[HSE06 ΔSCF on r²SCAN+rVV10 geometries] bare InAs(110), surface As atom (bonded to 3 In, and to Mo of the adsorbate; 0.4 Å below the adsorbate-free surface's top heavy atom) beside the adsorbed product of the step MoO2Cl2 → MoO2Cl* + Cl*, coverage 0.64 per nm² (remark: its lab check passed, but had no case like this; its calibration, in a metal, may not carry over; the product may have lower forms): core-level As 3d5/2 binding energy (from the vacuum level of the adsorbate-free surface, calibrated to one measured line) = 46.02 eV
[PBEsol ΔSCF on r²SCAN+rVV10 geometries] bare GaAs(110), surface As atom (bonded to 3 Ga, and to Ru of the adsorbate; 0.1 Å below the adsorbate-free surface's top heavy atom) beside intact adsorbed RuO4, coverage 0.74 per nm² (remark: its lab check passed, but had no case like this; partly dissociated, with a bond stretched by over 18%; its calibration, in a metal, may not carry over; a bond of the surface opens): core-level As 3d5/2 binding energy (from the vacuum level of the adsorbate-free surface, calibrated to one measured line) = 46.21 eV